Computed values

[DFT (LDA)] NiFeB2 (space group Pmn21) (remark: doubtful): density of states within about 0.2 eV of the Fermi level = 0.267 states/eV per atom
[DFT-PBEsol] PtNiGeSi (space group Pmn21): density of states within about 0.2 eV of the Fermi level = 0.269 states/eV per atom
[DFT-r2SCAN] PtTiSiGe(100) surface (space group Pmn21), 7.2 Å film: density of states within about 0.2 eV of the Fermi level = 0.690 states/eV per atom
[DFT (LDA)] Ni4W(001) surface (space group I4/m), 7.1 Å film: density of states within about 0.2 eV of the Fermi level = 0.951 states/eV per atom
[DFT-PBE] platinum, (111) slab, about 9 Å thick, with Ru for the outermost Pt: density of states within about 0.2 eV of the Fermi level = 1.654 states/eV per atom
[DFT-PBE] CuAuSb2, (10-10) slab, about 11 Å thick, with Ag for the outermost Sb (remark: doubtful): density of states within about 0.2 eV of the Fermi level = 0.361 states/eV per atom
[DFT-PBEsol] Ta2NbWMo2 (space group Cmm2), (010) surface, 4.6 Å film: density of states within about 0.2 eV of the Fermi level = 1.258 states/eV per atom
[DFT-PBE] NbTaC2 (space group R-3m): density of states within about 0.2 eV of the Fermi level = 0.320 states/eV per atom, mean Fermi velocity = 7.769 10⁵ m/s
[DFT-PBEsol] nickel monosilicide, (001) slab, about 9 Å thick, with Ru for the outermost Ni: density of states within about 0.2 eV of the Fermi level = 0.453 states/eV per atom
[PW91+SOC] dihafnium silicide, (101) slab, about 10 Å thick, with Ge for the outermost Si: density of states within about 0.2 eV of the Fermi level = 0.643 states/eV per atom
[DFT (LDA)] MoWN2(11-20) surface (space group P63/mmc), 7.0 Å film: density of states within about 0.2 eV of the Fermi level = 0.572 states/eV per atom
[DFT-PBEsol] PdNi3 (space group Pmmm), (110) surface, 6.2 Å film: density of states within about 0.2 eV of the Fermi level = 1.836 states/eV per atom, spin polarisation near the Fermi level = -81.56 %, largest spin moment on one atom = 0.803 μB
[PBE+D3(BJ)] MoTe2 (space group P21/m), sheet, 1 layer: density of states within about 0.2 eV of the Fermi level = 0.263 states/eV per atom
[DFT-PBEsol] Si2CGe(11-20) surface (space group P3m1), 5.2 Å film: density of states within about 0.2 eV of the Fermi level = 0.168 states/eV per atom
[DFT-PBE] rock-salt ZrC (space group Fm-3m), (110) surface, 8.3 Å film: density of states within about 0.2 eV of the Fermi level = 0.445 states/eV per atom
[DFT-PBE] NiIrRuSi6(100) surface (space group Imm2), 7.8 Å film: density of states within about 0.2 eV of the Fermi level = 0.365 states/eV per atom
[DFT-r2SCAN] Al2PtCo(010) surface (space group Pmc21), 20.6 Å film: density of states within about 0.2 eV of the Fermi level = 0.642 states/eV per atom
[DFT-PBEsol] CuNiCo (space group P3m1): density of states within about 0.2 eV of the Fermi level = 1.046 states/eV per atom, mean Fermi velocity = 3.064 10⁵ m/s, spin polarisation near the Fermi level = -66.84 %, shear modulus (Hill average) = 92.91 GPa, Young's modulus (Hill average) = 242.7 GPa, elastic constant C11 = 372.3 GPa
[DFT-PBE] In6Al, (100) film, about 12 Å thick, with Sn for the outermost In (remark: doubtful): density of states within about 0.2 eV of the Fermi level = 0.410 states/eV per atom
[DFT-PBE] 1T-TiSe2 (space group P-3m1), sheet, 4 layers: density of states within about 0.2 eV of the Fermi level = 0.304 states/eV per atom
[DFT-PBE] Cu2NbTi(001) surface (space group P2/m), 8.8 Å film: density of states within about 0.2 eV of the Fermi level = 1.141 states/eV per atom
[DFT (LDA)] TaNbAsP (space group Imm2), (010) surface, 10.3 Å film: density of states within about 0.2 eV of the Fermi level = 0.571 states/eV per atom
[DFT-PBE] dichromium carbide(10-10) surface (space group P-3m1), 4.9 Å film (remark: doubtful): density of states within about 0.2 eV of the Fermi level = 1.000 states/eV per atom
[DFT-PBE] WTl2Cl6(110) surface (space group Fm-3m), 10.7 Å film: density of states within about 0.2 eV of the Fermi level = 1.283 states/eV per atom